monoclinic Cr1 In1 Na2 O4 [P2/m] | r2SCAN+U shifted to the HSE06 gap | long-wavelength refractive index: 1.90 | electronic contribution to the dielectric constant: 3.61 | n at 589 nm: 1.94 | birefringence Δn at long wavelengths: 0.116 | birefringence value (Δn) at λ = 589 nm: 0.129 | Abbe value: 31